[GGA-PBEsol] Zr3Zn (Pmmm): bulk elastic modulus = 101 GPa
[GGA-PBEsol] Sr2PtSe (P4/mmm) (remark: doubtful): static dielectric constant ε0 = 16.8
[GGA-PBEsol] SrMn2Sb2 (P-3m1), -1% equibiaxial strain in (0001) (remark: not the ground state): N(E) within ~0.2 eV of EF = 1.182 states/eV per atom, spin polarization near the Fermi level = -50.38 %, max. atomic spin moment ms = 3.191 Bohr magnetons, strain energy per atom = 1.172 meV per atom, ⟨σ∥⟩ (tension positive) = -0.750 GPa
[GGA-PBEsol] L21 HfPd2In: ΔHf = -0.72 eV/atom